Relaxed structures from a DFT study of the ligand transfer F* + SiCl4 → Cl* + SiFCl3, which hands Cl to a top In atom (originally bonded to 3 O and 3 F) on fluorinated bixbyite In2O3(111), with 3.4 F per nm²

They can include metastable forms and reference structures, such as a clean host or a free molecule. Learned potentials proposed many of the starting structures, and made any amorphous part.

A slab (Cl4F12In48O66Si), relaxed in r2SCAN+rVV10 with the first 43 atoms held:
131
Lattice="14.3236 0 0 -7.1618 12.4046 0 0 0 25" pbc="T T F"
F 4.151 0.143 6.001
F 12.12 3.526 6
F 5.206 8.733 6
F -0.077 6.39 6.285
F 1.662 9.144 6.285
F -1.592 9.274 6.285
O 3.451 6.006 6.653
O -3.689 6.41 6.653
O 0.23 12.391 6.653
O 8.844 3.03 6.839
O 5.36 3.228 6.839
O 7.274 6.145 6.839
O 10.521 0.148 6.889
O 2.026 3.216 6.889
O 8.93 9.039 6.889
In -1.907 5.341 7.19
In 3.485 8.084 7.189
In -1.586 11.382 7.19
In 3.672 1.929 7.34
In 7.034 1.99 7.258
In 10.812 2.217 7.339
In 9.079 5.097 7.258
In 5.366 5.315 7.258
In 6.993 8.256 7.339
In -0.003 8.269 7.433
In 1.715 5.209 7.535
In -3.512 8.311 7.536
In 1.789 11.287 7.535
In 0.351 2.24 7.654
In -5.401 10.977 7.654
In 5.042 11.591 7.654
O 1.878 0.639 7.798
O 12.827 1.309 7.797
O 6.772 10.455 7.797
O -0.246 4.362 8.107
O 3.502 10.012 8.106
O -3.265 10.432 8.107
O 5.278 0.785 8.201
O 11.001 4.179 8.202
O 5.2 7.438 8.201
O -1.668 7.31 8.318
O 1.661 7.307 8.317
O -0.001 10.191 8.318
O 7.312 2.25 9.326
O 5.452 4.946 9.326
O 8.719 5.211 9.328
O 10.557 1.843 9.538
O 3.479 2.341 9.532
O 7.444 8.222 9.538
O 1.932 4.874 9.706
O -3.912 8.288 9.704
O 1.973 11.644 9.709
O 0.29 2.02 9.836
O -5.563 11.136 9.837
O 5.261 11.647 9.838
In 2.059 0.868 10.145
In 5.417 1.289 10.206
In 12.539 1.344 10.166
In 10.498 4.049 10.208
In 5.566 7.063 10.205
In 6.881 10.188 10.162
In -0.001 4.14 10.314
In -3.578 10.33 10.31
In 3.573 10.339 10.322
In 7.16 4.135 10.365
In 8.755 1.205 10.458
In 3.823 4.218 10.456
In 1.781 6.923 10.474
In 8.9 6.983 10.46
In -2.061 7.397 10.471
In 0.275 10.487 10.475
O -0.299 6.248 10.789
O 1.903 9.026 10.794
O -1.604 9.53 10.785
O -1.926 3.385 10.936
O 5.184 9.038 10.933
O -3.265 12.373 10.924
O 6.876 0.052 11.115
O 10.843 5.93 11.122
O 3.764 6.419 11.116
O 5.596 3.044 11.376
O 8.885 3.331 11.377
O 6.997 6.034 11.378
O 12.652 0.94 12.328
O 1.666 0.977 12.289
O 7.15 10.493 12.321
O 9.111 0.85 12.461
O 0.253 3.939 12.518
O 3.328 4.078 12.456
O 9.036 7.481 12.458
O -3.882 10.208 12.508
O 3.641 10.666 12.54
O 1.492 6.966 12.811
O -1.874 7.626 12.827
O 0.375 10.219 12.8
In -0.355 6.037 12.981
In 2.105 9.082 12.991
In -1.758 9.692 12.975
In -1.713 3.058 13.1
In 5.363 9.353 13.094
In -3.664 12.355 13.09
In 0.028 0.02 13.179
In 7.313 0.022 13.309
In 3.504 6.042 13.309
In 10.647 6.345 13.315
In 1.9 2.931 13.441
In 8.748 9.296 13.437
In 10.795 0.197 13.471
In 8.947 2.971 13.457
In 5.235 3.166 13.456
In 7.282 6.274 13.458
O -2.032 5.048 13.744
O 3.796 8.105 13.737
O -1.784 11.643 13.73
O 7.048 2.126 13.874
O 8.962 5.06 13.882
O 5.465 5.233 13.872
O 3.666 1.846 14.005
O 10.872 2.277 14.001
O 6.936 8.289 14.006
F 0.087 1.925 14.337
F -5.491 11.427 14.315
F 2.21 4.741 14.655
F -4.15 8.145 14.652
F 1.876 11.946 14.659
Cl 5.506 11.498 14.962
F 1.351 8.903 15.424
Cl -0.051 6.443 16.095
Cl -1.433 9.453 16.089
Si 0.25 8.404 16.454
Cl 0.925 8.718 18.307

A slab (Cl4F12In48O66Si), relaxed in r2SCAN+rVV10 with the first 43 atoms held:
131
Lattice="14.3236 0 0 -7.1618 12.4046 0 0 0 25" pbc="T T F"
F 4.151 0.143 6.001
F 12.12 3.526 6
F 5.206 8.733 6
F -0.077 6.39 6.285
F 1.662 9.144 6.285
F -1.592 9.274 6.285
O 3.451 6.006 6.653
O -3.689 6.41 6.653
O 0.23 12.391 6.653
O 8.844 3.03 6.839
O 5.36 3.228 6.839
O 7.274 6.145 6.839
O 10.521 0.148 6.889
O 2.026 3.216 6.889
O 8.93 9.039 6.889
In -1.907 5.341 7.19
In 3.485 8.084 7.189
In -1.586 11.382 7.19
In 3.672 1.929 7.34
In 7.034 1.99 7.258
In 10.812 2.217 7.339
In 9.079 5.097 7.258
In 5.366 5.315 7.258
In 6.993 8.256 7.339
In -0.003 8.269 7.433
In 1.715 5.209 7.535
In -3.512 8.311 7.536
In 1.789 11.287 7.535
In 0.351 2.24 7.654
In -5.401 10.977 7.654
In 5.042 11.591 7.654
O 1.878 0.639 7.798
O 12.827 1.309 7.797
O 6.772 10.455 7.797
O -0.246 4.362 8.107
O 3.502 10.012 8.106
O -3.265 10.432 8.107
O 5.278 0.785 8.201
O 11.001 4.179 8.202
O 5.2 7.438 8.201
O -1.668 7.31 8.318
O 1.661 7.307 8.317
O -0.001 10.191 8.318
O 7.312 2.25 9.326
O 5.451 4.946 9.326
O 8.719 5.211 9.328
O 10.557 1.843 9.539
O 3.479 2.341 9.532
O 7.444 8.222 9.538
O 1.932 4.873 9.706
O -3.912 8.288 9.704
O 1.973 11.644 9.709
O 0.29 2.02 9.836
O -5.563 11.135 9.837
O 5.261 11.648 9.838
In 2.059 0.867 10.145
In 5.417 1.289 10.206
In 12.539 1.344 10.167
In 10.497 4.049 10.208
In 5.566 7.063 10.205
In 6.881 10.188 10.161
In -0.001 4.14 10.315
In -3.578 10.33 10.31
In 3.573 10.339 10.322
In 7.159 4.135 10.365
In 8.756 1.205 10.458
In 3.823 4.217 10.456
In 1.781 6.923 10.474
In 8.9 6.983 10.46
In -2.061 7.397 10.471
In 0.275 10.487 10.475
O -0.299 6.248 10.789
O 1.903 9.025 10.793
O -1.605 9.53 10.785
O -1.927 3.385 10.937
O 5.184 9.039 10.933
O -3.265 12.373 10.924
O 6.876 0.053 11.115
O 10.844 5.93 11.123
O 3.764 6.42 11.116
O 5.596 3.044 11.376
O 8.884 3.331 11.377
O 6.997 6.034 11.378
O 12.653 0.941 12.329
O 1.666 0.977 12.288
O 7.15 10.493 12.321
O 9.112 0.851 12.461
O 0.253 3.939 12.519
O 3.327 4.079 12.456
O 9.035 7.481 12.458
O -3.882 10.209 12.508
O 3.64 10.666 12.54
O 1.492 6.966 12.813
O -1.874 7.626 12.826
O 0.375 10.22 12.798
In -0.354 6.037 12.982
In 2.105 9.083 12.99
In -1.758 9.692 12.975
In -1.713 3.059 13.1
In 5.362 9.353 13.095
In -3.663 12.355 13.089
In 0.029 0.02 13.179
In 7.314 0.023 13.31
In 3.505 6.042 13.308
In 10.647 6.346 13.316
In 1.901 2.93 13.44
In 8.747 9.297 13.435
In 10.795 0.198 13.47
In 8.947 2.971 13.457
In 5.235 3.166 13.456
In 7.283 6.274 13.458
O -2.031 5.05 13.746
O 3.795 8.105 13.738
O -1.783 11.643 13.731
O 7.048 2.127 13.874
O 8.963 5.06 13.882
O 5.464 5.233 13.873
O 3.667 1.845 14.005
O 10.872 2.278 14.001
O 6.935 8.289 14.005
F 0.09 1.922 14.337
F -5.493 11.428 14.315
F 2.211 4.737 14.656
F -4.153 8.145 14.652
F 1.876 11.948 14.658
Cl 5.505 11.497 14.962
F 1.343 8.918 15.424
Cl -0.012 6.437 16.108
Cl -1.452 9.419 16.087
Si 0.25 8.404 16.457
Cl 0.919 8.745 18.308
